Calculated properties

* AlSr3Zn3 (C2/m): r2SCAN DOS at the Fermi level 0.64 per eV per atom
* Se4VZr2 (C2/m): r2SCAN DOS at the Fermi level 0.38 per eV per atom
* Ir2SrZn2 (I4/mmm): r2SCAN DOS at the Fermi level 0.22 per eV per atom
* Ni3Pd4Ta2 (C2/m): r2SCAN DOS at the Fermi level 0.55 per eV per atom
* Al3Ga3Sc2 (Pmmm): r2SCAN DOS at the Fermi level 0.32 per eV per atom
* Ga3Ir4Mg (R-3m): r2SCAN DOS at the Fermi level 0.14 per eV per atom
* ScZr2 (C2/m): r2SCAN DOS at the Fermi level 0.99 per eV per atom
* AuGa3Mg (P21/m): r2SCAN DOS at the Fermi level 0.26 per eV per atom
* Ag2AuBa8Ir (P2/m): r2SCAN DOS at the Fermi level 0.68 per eV per atom
* Ge4Sr5 (C2/m): r2SCAN DOS at the Fermi level 0.27 per eV per atom
* CoMgY3 (P-1): r2SCAN DOS at the Fermi level 0.87 per eV per atom
* NiRh2Sn6 (P21/c): r2SCAN DOS at the Fermi level 0.36 per eV per atom
* BaCa3Cu (Pm-3m): r2SCAN DOS at the Fermi level 0.66 per eV per atom
* Au6Zn2Ge (C2/m): r2SCAN DOS at the Fermi level 0.27 per eV per atom
* full-Heusler FeRh2Sn (Fm-3m): r2SCAN DOS at the Fermi level 0.52 per eV per atom
* AgCa4Pt2 (R-3m): r2SCAN DOS at the Fermi level 0.37 per eV per atom
* Cu2GeTe3 (Fdd2): r2SCAN+rVV10 DOS at the Fermi level 0.073 per eV per atom
* Mg3RhGa4 (C2/m): r2SCAN DOS at the Fermi level 0.29 per eV per atom
* CeRh2Si (Cmcm): r2SCAN DOS at the Fermi level 0.98 per eV per atom
* GeMgRu (I4mm): r2SCAN DOS at the Fermi level 0.10 per eV per atom
* Ca2La5Si2 (Cmce): r2SCAN DOS at the Fermi level 0.82 per eV per atom
* TaNi9Si2 (P4/mmm): r2SCAN DOS at the Fermi level 0.30 per eV per atom
* Al2SnZr5 (I4/mcm): r2SCAN DOS at the Fermi level 0.72 per eV per atom
* Sc5MgAu6 (Immm): r2SCAN DOS at the Fermi level 0.54 per eV per atom